Computed values

r²SCAN gives TiP2Se3S3 (P-3, trigonal) a volumetric mass density of 3.19 g/cm³, an energy above the lowest-energy combination of other phases of 14 meV/atom and an energy of cohesion of 3.70 eV per atom. r²SCAN gives TlAl(SO4)2 (P-3m1, trigonal) a formation energy of -1.82 eV per atom. vdW-DF-cx gives NbHSe2 (P63/mmc) a formation energy of -0.80 eV per atom. r²SCAN gives δ-U2Ti a shear modulus of 138.2 GPa and a Young's modulus of elasticity of 311 GPa. HSEsol predicts that Rb2AgAuBr6 (C2/m, monoclinic) has a calculated energy gap of 1.52 eV. r2SCAN+rVV10 gives Sr2Ni2GeP (Pnma) a formation energy of -0.77 eV per atom. PBEsol+DMFT at 600 K, paramagnetic predicts that Co2SiO4 (Fd-3m, cubic) (kelvin: 600) has a paramagnetic bandgap Eg calculated with DMFT of 3.9 eV, a largest long-time local moment (z component, paramagnetic DMFT) of 2.9 μ_B and a largest unscreened (instantaneous) local moment along one axis within DMFT of 2.90 μ_B. r²SCAN predicts that Mo2FeB2 (Pbam, orthorhombic) has a formation energy of -0.42 eV per atom. r2SCAN+rVV10 predicts that Mg3BeSe4 (P-43m, cubic) has a volumetric mass density of 3.50 g/cm³, an energy above the lowest-energy combination of other phases of 65 meV/atom and an energy of cohesion of 3.79 eV per atom. r²SCAN predicts that anti-Ruddlesden-Popper Sr4Sb2O (I4/mmm, tetragonal) has a calculated energy gap of 1.35 eV. r²SCAN gives Rb2LiScSb2 (P-4m2, tetragonal) a volumetric mass density of 3.80 g/cm³, an energy above the lowest-energy combination of other phases of -47 meV/atom and an energy of cohesion of 2.88 eV per atom. HSE06 predicts that KNaSe (Pnma) has a formation energy of -1.21 eV per atom.